Crystal, Functional, Remark, Static dielectric constant
glassy B7N34Si59 (mass density 2.603 g cm⁻³), DFT (r2SCAN), a learned potential made the glass, 13.9